DFT results

rVV10 run on C9H5N in P-1, +1.5% biaxial strain in the (010) plane (remark: doubtful: the cell may not be fully relaxed) finished: effective mass of electrons = 2.17 m_e
PET-MAD-S 1.6+D3(BJ) (machine-learned potential) run on Al4PAsBiSb in Pm finished: polycrystalline shear modulus in the Voigt-Reuss-Hill approximation = 32.39 GPa, isotropic Young's modulus in the Voigt–Reuss–Hill (VRH) scheme = 82.38 GPa, ν_VRH = 0.272, longitudinal sound velocity vl (polycrystalline) = 4.837 km s⁻¹, isotropic aggregate VS = 2.707 km s⁻¹, ΘD (elastic) = 304.5 K
DFT (PBEsol) run on AlCuNi2 in P4/mmm finished: min. optical phonon freq. at Γ (imag. as negative) = 185.5 1/cm
r2SCAN meta-GGA run on AgP3O8 in C2/m finished: mean atomic volume = 12 A^3/atom